Calculated properties

## unsupported ultrathin film of alpha-phase Al$_2$O$_3$ (corundum, R-3c) consisting of 8 cation layers parallel to (01-12), orientation referred to a 4.8 × 4.8 × 13.0 Å cell, 2×2 in-plane repeat, clean slab, 2 Mg replacing Al and 1 O vacancy per 97 Å² lateral cell, dopants at the surface cation layer
LDA on r2SCAN+rVV10 geometries results
remark: not checked against measurements
solution energy (taking up rock-salt MgO and giving off corundum): 0.334 eV per Mg
ΔE$_{vac}$(doped) − ΔE$_{vac}$(undoped) with ΔE$_{vac}$ taken as dopant-side face minus far face: -0.46 eV

## isolated slab with 6 metal-atom layers built from bulk ferroelectric Pca21 ZrO$_2$ in the (001) orientation, P along [001], 1×2 supercell, 2 each of OH⁻ on the (+) polar surface and H⁺ on the (−) polar surface, Zr-site doping with 1 Mg plus 1 O vacancy per 53 Å² supercell, Mg in cation layer 1 counted from the (+) surface
PBEsol on r2SCAN+rVV10 geometries results
remark: not checked against measurements; the doped film is only metastable; includes a lasting rearrangement of the host
magnesium dissolution energy (rock-salt MgO in, monoclinic ZrO$_2$ out): 0.356 eV per Mg